Simulation summary

1. CH3 adsorbed on Rh(100): detailed balance with unit sticking on optB88-vdW//rev-vdW-DF2 (remark: the same calculation in rev-vdW-DF2 missed its lab check on binding energies) log10 of the desorption rate constant in s⁻¹ (200 °C) -5.6, log10 of the desorption rate constant in s⁻¹ (300 °C) -1.8, log10 of the desorption rate constant in s⁻¹ (400 °C) 0.8
2. Al(C2H5)2I* on Al/Cu-terminated θ-CuAl2(101): detailed balance with unit sticking on RPBE//rev-vdW-DF2 (remark: the same calculation in rev-vdW-DF2 missed its lab check on binding energies; a bond is so stretched that an adsorbate may be little more than its pieces) log10 of the desorption rate constant in s⁻¹ (200 °C) 11.5, log10 of the desorption rate constant in s⁻¹ (300 °C) 12.3, log10 of the desorption rate constant in s⁻¹ (400 °C) 12.9
3. NH3(ads) on NiAl(100) with Al termination: detailed balance with unit sticking on rev-vdW-DF2 (remark: this method missed its lab check on binding energies) log10 of the desorption rate constant in s⁻¹ (200 °C) 2.4, log10 of the desorption rate constant in s⁻¹ (300 °C) 4.6, log10 of the desorption rate constant in s⁻¹ (400 °C) 6.1
4. SiF3CH3 adsorbed on Si/Ti-terminated Ti5Si3(0001): detailed balance with unit sticking on r2SCAN+rVV10//rev-vdW-DF2 (remark: the same calculation in rev-vdW-DF2 missed its lab check on binding energies; run without spin, with rev-vdW-DF2's change with spin added; the program warned about an electronic state) log10 of the desorption rate constant in s⁻¹ (200 °C) 1.3, log10 of the desorption rate constant in s⁻¹ (300 °C) 4.0, log10 of the desorption rate constant in s⁻¹ (400 °C) 5.9